First-principles data

According to r2SCAN with semicore states, an O atom (bonded to 1 In, 1 Ga and 2 Zn at 1.85 to 2.18 Å) in a-InGaZnO4 at a low density of 5.53 g/cm³ (pristine, quenched model 8) (remark: such values missed their lab check; a learned potential made the glass) has a ¹⁷O quadrupole coupling C_Q (eQV_zz/h) of 2.17 MHz.